r2SCAN+rVV10 predicts that the reaction P=O + H2O → P(OH)-OH of one molecule with one P=O bond in B/P co-doped amorphous silica (3 B and 2 P per 14 Si, Si$_{28}$B$_6$P$_4$O$_{75}$ supercell) (at one 1.45 Å bond picked for a low transition state, with the attacked P bonded to 4 O, and the double bond's O to 1 P, in the product) (remark: the glass is a bond-switching model) has a Bader charge of the attacked P of 3.78 e, a Bader charge of the double bond's O of -1.36 e, a Bader charge of the molecule's O of -1.40 e and a Bader charge of the transferred H of 0.64 e.